Computed values

Calculations on the reaction Ru(acac)2(CO)2 → C12H13O6Ru* + H* (by C-H scission, with the H going to the surface's N; Ru(acac)2(CO)2 = bis(acetylacetonato)dicarbonylruthenium) at a full inhibitor layer of butanethiol (bound by BuSH → C4H9S* + ½ H2; 5.6 per nm²), less one molecule per cell, on bare TiN(100) (1.78 nm² cell) with r²SCAN+rVV10 (remark: not checked against measurements; from a constrained structure, not a true saddle; the reference layer relaxed to a lower form) yield a transition-state energy relative to the separated reactants of 4.18 eV and an inhibitor-induced shift in transition-state energy (inhibited minus uninhibited surface, each at its best site) of 6.43 eV.
Calculations on the reaction Co(CO)2* + H2 → Co(CO)(H2)* + CO on a-SiO2 at 4.1 OH nm⁻² with surface-bound O-Co(CO)2* from the CpCo(CO)2 + O-H* ligand-exchange step with cyclopentadiene elimination (lateral cell area 1.45 nm², under 10 Pa of gas) with transition-state theory on ωB97M-V//r²SCAN+rVV10 (remark: not checked against measurements; a lower path may exist; no saddle was found; one patch of a glass that a learned potential made; the precursor's own reaction is doubtful; the slab has a lower form) yield a log10(r_net / s⁻¹) per site at 150 °C, competing reactions neglected of -5.1, a log10(r_net / s⁻¹) per site at 250 °C, competing reactions neglected of -3.1, a log10(r_net / s⁻¹) per site at 350 °C, competing reactions neglected of -1.8 and a log10(r_net / s⁻¹) per site at 450 °C, competing reactions neglected of -0.9.
Calculations on the reaction O-H* + HfCl4 → O-HfCl3* + HCl at a full inhibitor layer of 1-hexyne (bound by BuCCH + OH* → C6H9* + H2O; 5.0 per nm²), less one molecule per cell, on amorphous HfO2 with 6.7 OH per nm² (1.19 nm² cell) with r²SCAN+rVV10 (remark: not checked against measurements; from a constrained structure, not a true saddle; one patch of a glass that a learned potential made; the true top may be higher) yield a transition-state energy relative to the separated reactants of -0.40 eV, an E_a from the adsorbed state of 0.20 eV and an inhibitor-induced shift in transition-state energy (inhibited minus uninhibited surface, each at its best site) of 1.25 eV.
With rev-vdW-DF2//r²SCAN+rVV10, we obtain for the reaction TaCl5 → TaCl4* + Cl* at a full inhibitor layer of butanethiol (bound by BuSH → C4H9S* + ½ H2; 6.1 per nm²), less one molecule per cell, on clean W(110) surface (surface cell area 1.48 nm²) (remark: not checked against measurements; the inhibitors move aside, over an unknown barrier; the reference layer relaxed to a lower form; the top may be a constrained point on the way into the layer) a transition-state energy relative to the separated reactants of 1.01 eV and an inhibitor-induced shift in transition-state energy (inhibited minus uninhibited surface, each at its best site) of 4.99 eV.